Simulation summary

crystal; symmetry; theory; remark; lowest plasmon energy (best-conducting or mean polarization) [eV]
IrLa3; Pnma, no. 62; r2SCAN, for the best-conducting or the mean polarisation; -; 10.70
MnPtAs; F-43m; r2SCAN, for the best-conducting or the mean polarisation; above a zero of ε1 at 1.46 eV that is too damped to count; 14.67
Pt3La4; R-3c, no. 167; r2SCAN, for the best-conducting or the mean polarisation; above a zero of ε1 at 0.74 eV that is too damped to count; 2.60
Re3W6Ti; R-3m, no. 166; r2SCAN, for the best-conducting or the mean polarisation; above a zero of ε1 at 0.42 eV that is too damped to count; 16.17